Computed values

r²SCAN+rVV10 run on SrTiO3 perovskite with 1 Zn on Ti sites and 1 oxygen vacancy per 4 f.u., most stable of the configurations tested, unstressed, monoclinic Cm (remark: not checked against measurements; its symmetry isn't settled) finished: average Sr–ligand bond length = 2.702 angstrom, shortest Sr bond length = 2.467 angstrom, effective coordination number of Sr = 9.7, maximum displacement d_max of Sr from its ideal site = 0.16 angstrom, average Ti–ligand bond length = 1.925 angstrom, shortest Ti bond length = 1.757 angstrom
transition-state theory on optB88-vdW//r²SCAN+rVV10 run on amorphous Al2O3 with 7.2 OH per nm², reaction Ru(tmm)(CO)3 → Ru(tmm)(CO)2* + CO (Ru(tmm)(CO)3 = tricarbonyl(trimethylenemethane)ruthenium) at a full inhibitor layer of bis(dimethylamino)dimethylsilane (bound by SiMe2(NMe2)2 + H* → SiC4H12N* + C2H7N; 1.8 per nm²), less one molecule per cell,, 1.11 nm² cell, gas at 10 Pa (remark: not checked against measurements; one patch of a glass that a learned potential made; the slab has a lower form; with estimated vibrations) finished: Ea,des of the gaseous product at 250 °C (Arrhenius) = 0.35 eV, log10 of the rate coefficient for desorption of the gaseous product in s⁻¹ at 250 °C = 11.2
HSE06 ΔSCF on r²SCAN geometries run on bixbyite In2O3 in Ia-3, Pd on In's site, charge +1, on the In site with 6 O at 2.18 Å, atom: O with 1 Pd at 2.03 Å and 3 In at 2.19 to 2.26 Å, 2.0 Å from the defect (remark: such values missed their lab check) finished: O 1s XPS chemical shift relative to the defect-free host = 0.60 eV
r²SCAN+rVV10//rev-vdW-DF2 run on elementary step CH3C(C)C(CH2)CH2* + * → CH2CCH2* + CH3CC* on Al-terminated RuAl(100) (remark: the same calculation in rev-vdW-DF2 missed its lab check) finished: activation energy (Ea) relative to the adsorbed reactant state = 2.04 eV
r²SCAN+rVV10 run on hydroxylated bixbyite Y2O3(111) (3.1 bridging OH per nm²) with adsorbed CH4, adsorbed without dissociation, 0.52/nm² finished: shortest non-bonded adsorbate H to surface Y distance = 3.07 angstrom, largest C-H bond length change, adsorbed minus free molecule = 0.006 angstrom
LAK on r²SCAN geometries run on amorphous In-Ga oxide (In:Ga = 1:5), O atom (bonded to 2 In and 2 Ga; 3.19 Å from the defect) at an O vacancy (charge 0; the missing O was bonded to 3 Ga; nearest metals Ga at 1.4 Å, Ga at 1.5 Å, Ga at 2.3 Å, Ga at 2.7 Å and Ga at 3.4 Å) (remark: such values missed their lab check; a learned potential made the glass; includes a lasting rearrangement of the glass) finished: ¹⁷O QCC (C_Q) = -1.72 MHz
r²SCAN with semicore states run on amorphous 2:1:1 indium-gallium-zinc oxide, In atom (bonded to 6 O at 2.07 to 2.31 Å), defect-free quenched configuration #3 (remark: such values missed their lab check, which had only other elements; a learned potential made the glass) finished: C_Q (e²qQ/h) of ¹¹⁵In = -228 MHz
r²SCAN on r²SCAN+rVV10 geometries run on free-standing (101) slab of tetragonal (P42/nmc) ZrO2 with 2 cation layers, indexing cell 3.6 Å × 3.6 Å × 5.2 Å, H2O uptake of 4 per 45 Å² per side (remark: not checked against measurements; sensitive to the arrangement of H) finished: magnitude of the vacuum-level offset between the two faces = 0.00 eV
LAK on r²SCAN geometries run on amorphous In-Zn-O with In:Zn = 1:2, In atom (bonded to 5 O at 2.08 to 2.24 Å), defect-free quenched configuration #2 (remark: such values missed their lab check, which had only other elements; a learned potential made the glass) finished: C_Q (e²qQ/h) of ¹¹⁵In = 185 MHz
LAK on r²SCAN geometries run on amorphous In-Ga-Zn oxide (In:Ga:Zn = 1:3:2), O atom (bonded to 2 Ga and 1 Zn; 3.32 Å from the defect) at an O vacancy (charge +2; the missing O was bonded to 1 Ga and 2 Zn; nearest metals Zn at 2.4 Å, Zn at 2.6 Å, Ga at 2.8 Å, Ga at 3.4 Å and Ga at 3.4 Å) (remark: such values missed their lab check; a learned potential made the glass) finished: ¹⁷O QCC (C_Q) = 4.73 MHz
HSE06-D3(BJ)//r²SCAN+rVV10 run on a-HfO2 surface, OH coverage 6.7 nm⁻², reaction O-H* + O-Hf(NMe2)3* → (O)2Hf(NMe2)2* + HNMe2 (later ligand exchange; following O-H* + Hf(NMe2)4 → O-Hf(NMe2)3* + HNMe2; the grafted Hf is bonded to one O and one OH of the surface), 1.19 nm² surface cell (remark: not checked against measurements; one patch of a glass that a learned potential made) finished: overall reaction energy, products separated = -0.15 eV, ΔE_rxn (separated products, best site found) = -0.21 eV, energy change of reaction up to the adsorbed products = -0.74 eV, E_des (product) = 0.59 eV
r²SCAN-D4/SMD//B3LYP-D4 run on the aqueous reaction H2O + Si(GeH3)4 → Si(OH)(GeH3)3 + GeH4, undissociated molecules at 1 mol/L in pure water, no explicit solvent (remark: checked against only a few measurements) finished: ΔG of reaction (25 °C) = -36.6 kJ mol⁻¹